Formula & System & Theory & Remark & Result \\
\hline
amorphous Al2O3 on amorphous In3GaZn2O8 & O atom (bonded to 2 Al at 1.77 to 1.87 Å and 1 In at 2.16 Å; 2.4 Å from the defect's centre; 0.6 Å into the amorphous Al2O3 from the interface) at an O vacancy (charge 0; 0.4 Å into the amorphous Al2O3 from the interface) in a stack & r²SCAN ΔSCF on HSE06 geometries & atoms' shifts narrowly missed their lab check; one small model of the interface & core-level O 1s binding-energy shift (relative to the same atom without the defect) -0.05 eV \\
amorphous ternary oxide containing indium and zinc in a mole ratio of 2 to 1 & O atom (of those within 4 Å) whose 1s level changes most at an O vacancy holding one H (charge -1; with two electrons trapped on metals) & LAK ΔSCF on r²SCAN geometries & not checked against measurements; a learned potential made the glass; without the cell's charged background, about 0.2 eV higher per unit of positive charge; most sites may ionize in a larger cell; some sites aren't minima in HSE06; some sites include a lasting rearrangement of the glass; most sites are probably less stable than at charge +1 & core-level O 1s binding-energy shift (relative to its element's mean in the defect-free film, mean over 22 sites) -0.33 eV; core-level O 1s binding-energy shift (relative to its element's mean in the defect-free film, lowest of 22 sites) -1.14 eV; core-level O 1s binding-energy shift (relative to its element's mean in the defect-free film, highest of 22 sites) 0.22 eV; core-level O 1s binding-energy shift (relative to its element's mean in the defect-free film, mean over the 4 sites where it's bonded to 2 In and 1 Zn) -0.84 eV; core-level O 1s binding-energy shift (relative to its element's mean in the defect-free film, mean over the 6 sites where it's bonded to 3 In) -0.56 eV; core-level O 1s binding-energy shift (relative to its element's mean in the defect-free film, mean over the 3 sites where it's bonded to 3 In and 1 Zn) 0.09 eV \\